Pd4Sn (space group R-3m) by r2SCAN -> density 11.43 g/cm³, energy above competing phases 17 meV/atom, cohesive energy 4.33 eV/atom, states at Fermi level 0.69 per eV per atom
Ba2 O6 Po1 Zn1 (space group No. 225) by HSE06 -> calculated band gap 0.73 eV
O4 Pa1 Y1 (space group No. 141), element: O, temperature: 1200, vacancies: 2 by PET-MAD corrected by r2SCAN, by classical dynamics -> log10 of O's tracer diffusion coefficient (or its upper limit) at 1200 K with 2% of its sites empty, in dynamics under a potential corrected by DFT -6.34 cm²/s, log ionic conductivity of O (or its upper limit) at 1200 K with 2% of its sites empty -0.73 log₁₀ of S/cm, activation energy of O's diffusion with 2% of its sites empty, in dynamics under a potential corrected by DFT 0.46 eV
Ca3 O4 Sr1 (space group No. 221) by r2SCAN -> magnetic moment 0.00 μB per atom